DFT results

crystal, symmetry, system, theory, remark, result
tetragonal In2GeTe, "I-42d, no. 122", "Sb incorporated on the Ge sublattice, 1 in 8", hybrid DFT (HSE06), -, theoretical largest E_g near the Fermi energy 0.274 eV; theoretical E_LUMO − E_HOMO 0.000 eV
triclinic Rb6Zn3PTe5, "P-1, no. 2", far pair, DFT (LDA), doubtful: it includes the strain energy of another functional's geometry, E_int of the pair (< 0 for attraction) 0.007 eV
monoclinic Sn5S6, "C2/m, no. 12", -, r2SCAN+D3(BJ), -, theoretical band-gap energy 0.24 eV
rhombohedral LaYGeSe, "R3m, no. 160", "(11-20) surface plane, 4.2 Å film", r2SCAN+SOC, -, conduction band minimum below the vacuum level 2.92 eV